Computed values

Formula & Symmetry & System & Theory & Remark & Result \\
\hline
Sr3Cu4Al2(110) surface & No. 12 & film thickness 8.0 Å & HSE06 & - & calculated band gap Eg 0.00 eV \\
Ti2TaC2N & No. 164 & - & LDA & - & average DOS within approximately ±0.4 eV of the Fermi level 0.352 states/eV per atom \\
BaLaTi2O5 & P4/mmm & neutral La interstitial, 36-atom cell & r2SCAN & - & average DOS within approximately ±0.4 eV of the Fermi level 0.368 states/eV per atom \\
Ca3In12Sn & No. 123 & Mg on the In site (Mg_In) (site 3 of 5), 1/24 substitution & BEEF-vdW & doubtful: it includes the strain energy of another functional's geometry & ΔE_sub 0.16 eV \\
ordered Cd0.2Zn0.8S0.4Se0.6(11-20) surface & No. 160 & film thickness 7.9 Å & LDA & - & electron affinity (EA) 4.13 eV \\
tetragonal perovskite SnTiO3 & No. 99 & - & HSE06 & - & median photon energy of the optical transitions 7.596 eV \\
Cd2HgSSe2(11-20) surface & No. 156 & film thickness 8.5 Å & vdW-DF-cx & - & VBM depth below vacuum 5.69 eV \\
Sc2Zr3N4 & No. 164 & - & PBEsol & - & enthalpy of formation -1.81 eV/atom \\
AlGaB4 & Immm & - & PBEsol & - & volume 8.9 Å3/atom \\
RhPt(100) surface & No. 129 & film thickness 10.9 Å & r2SCAN+SOC & doubtful: it includes the strain energy of another functional's geometry & surface energy σ 2.38 J/m2 \\
In6GaP4As3 & No. 1 & neutral Ga antisite on the P site (Ga_P) (site 1 of 4), pure-element reservoirs, 28-atom supercell & r2SCAN+D3(BJ)-ATM & doubtful: it includes the strain energy of another functional's geometry & E_form 2.30 eV \\
BiSb3SeTe5 & - & sheet & PBEsol & - & a 4.229 Å; b 7.322 Å; thickness excluding van der Waals radii 7.443 Å \\